DFT results

| Compound | System | Method | Remark | Result |
|---|---|---|---|---|
| amorphous Ta2O5 capacitor with TiN(001) electrodes | O atom (bonded to 1 Ta at 1.85 Å and 1 Ti at 1.93 Å with an angle of 107°; 2.0 Å into the amorphous Ta2O5 from the electrode's outer plane) in a stack | LAK ΔSCF on r2SCAN geometries | atoms' shifts narrowly missed their lab check; one small model of the interface; the oxide's binding energies are probably too high | XPS binding energy of O 1s with respect to the Fermi level, calibrated to a single experimental line 530.09 eV |
| Al0.25Ga0.75N/SiO2 heterostructure formed on the polar surfaces of Al0.25Ga0.75N | mean line of the regular O atoms inside the amorphous SiO2 in a stack | r2SCAN ΔSCF on HSE06 geometries | one small model of the interface | E_B(O 1s) vs. Al0.25Ga0.75N VBM, calibrated on one measured line 530.07 eV |
| hydroxylated α-Al2O3(0001) surface with 15.3 bridging OH groups per nm² | surface O atom (bonded to H and 2 Al, and to Zr of the adsorbate; level with the adsorbate-free surface's top heavy atom) beside the adsorbed product of the step O-H* + O-Zr(NMe2)3* → (O)2Zr(NMe2)2* + HNMe2 (earlier: Zr(NMe2)4 binds at O-H and loses NMe2 as HNMe2), coverage 0.73 per nm² | HSE06 ΔSCF on r2SCAN+rVV10 geometries | its lab check passed, but had no case like this; the product may have lower forms | O 1s core ionization energy (relative to the vacuum level of the surface with no adsorbate, calibrated using one experimental peak) 536.16 eV; O 1s core-level shift with respect to the substrate line 2.00 eV |
| bare (100)-oriented silicon surface with asymmetric dimers in a primitive (2×2) pattern | O atom (bonded to C and Ti; one of 2 alike) of intact adsorbed Ti(OMe)4, coverage 0.85 per nm² | HSE06 ΔSCF on r2SCAN+rVV10 geometries | its lab check passed, but had no case like this; less sure, as electrons probably drifted into a level that the hole pulls down | O 1s core ionization energy (relative to the vacuum level of the surface with no adsorbate, calibrated using one experimental peak) 536.73 eV |